Calculated properties

the study of adsorption in HSE06+D4 (starting from r²SCAN+rVV10's structures) run on HfNa2Te3 (10-1) surface (C2/m), slab: large finished: CO adsorption energy (HSE06+D4) = -0.85 eV